crystal; symmetry; case; functional; remark; result
RhCo2Pt; I-4m2; (100) surface, 7.4 Å film; HSE06; -; "average DOS within approximately ±0.2 eV of the Fermi level 0.329 states/eV per atom; spin polarization around the Fermi energy -17.33 %; largest local magnetic moment (spin contribution) 2.505 Bohr magnetons"
niobium silicide Nb5Si4; P63/mcm; substitutional Pb on the Si site (Pb_Si) (8-fold site), substituted fraction x = 1/16; PBEsol; -; average DOS within approximately ±0.4 eV of the Fermi level 0.590 states/eV per atom
MgHfO3 (magnesium hafnate); R-3; -; WC; -; electron effective mass 1.93 m_e
lithium magnesium hydride LiMgH3; R-3; substitutional Co on the Li site (Co_Li), substituted fraction x = 1/8; r2SCAN; -; "net spin magnetization integrated over the cell 2 Bohr magnetons; largest local magnetic moment (spin contribution) 1.732 Bohr magnetons"
Rb2VCl3F; Immm; (100) surface, 4.2 Å film; HSE06; not the ground state; CBM depth below vacuum 1.3 eV
thallium gallium oxide TlGaO2; Ima2; neutral Ga self-interstitial (Ga_i), 32-atom supercell, referenced to the pure elements; HSE06; doubtful: it includes the strain energy of another functional's geometry; E_form 3.0 eV
manganese cobalt silicide Mn3CoSi; P213; -; r2SCAN; doubtful; bulk modulus B_0 154 GPa
intermetallic Mg3Y3IrPt2; P-62m; (10-10) face, 6.3 Å thick film; r2SCAN+D3(BJ); -; surface energy σ 1.5 J/m2